Compound  Case  Method  Remark  Quadrupole coupling C_Q of ⁶⁷Zn [MHz]
amorphous gallium zinc oxide with an atomic Ga:Zn ratio of 1:5  Zn atom (bonded to 5 O; 2.27 Å from the defect) at interstitial H (charge -1; as a hydroxyl; nearest metals Zn at 2.3 Å, Zn at 2.3 Å, Zn at 2.4 Å, Zn at 2.4 Å and Zn at 2.5 Å)  LAK on r2SCAN geometries  such values missed their lab check; a learned potential made the glass; it may ionize in a larger cell; metals trap two of the electrons, and in HSE06 such forms are almost never as stable as charge +1; includes a lasting rearrangement of the glass  17.0